First-principles data

With DFT-HSE06, we obtain for a regular C-C bond with added NH near the interface of SiO2 on the polar faces of 4H-SiC (model 4) (1.1 Å into the 4H-SiC from its (0001) silicon-face interface with SiO2 (interface 1)) (remark: one site in one model; the defect moves or rebonds away from this site) a M_tot (spin) for charge state +2 of 0.00 Bohr magnetons.